Computed values

[r²SCAN+rVV10] w-Al0.67Sc0.33N(0001) capacitor (Mo(110) electrodes, shorted, V = 0), 8 cation planes thick, ordered alloy with zigzag chains of the rarer cation, bcc Mo strained to fit the film, abrupt single-domain model, with Ru in place of the metal of the electrode's first plane at its top interface, at the bottom electrode (remark: this method missed its lab check; an electrode reconstructed; includes any change in the interface's bonding): electron barrier change ΔΦn upon polarization switching (away from the electrode minus toward it) = -0.30 eV, effective interfacial screening length = -0.013 angstrom